First-principles data

At the ωB97M-V//r²SCAN+rVV10 level, the reaction O-Co(C5H5)* + N2H4 → O-Co(NHNH2)* + CpH (co-reactant's ligand exchange; following O-H* + CoCp2 → O-Co(C5H5)* + CpH; the grafted Co is bonded to one O and one OH of the surface) on α-cristobalite SiO2(101) terminated by 4.9 non-geminal single silanol groups per nm² (surface cell area 1.63 nm²) (remark: r2SCAN+rVV10 missed its lab check on barriers; a lower path may exist; a spin crossing wasn't calculated; the reference surface isn't in its lowest form) shows an activation barrier (largest rise from a minimum to a saddle) of 2.31 eV and a reverse barrier (largest rise from a minimum to a saddle) of 0.64 eV.